## (2×1) reconstruction of clean Si(001), band of the Ge-H stretch of GeH bonded to three Si (one mode per cell) at the reacting site after the step GeH4(g) → GeH3* + H* (at neighbouring atoms of two dimers in one row (bare Ge and bare Ge)), supercell cross-section 2.4 nm²
rev-vdW-DF2 results
remark: not checked against measurements; the product may have lower forms
integrated IR absorption intensity per cell, polarised along the surface normal: 17 km/mol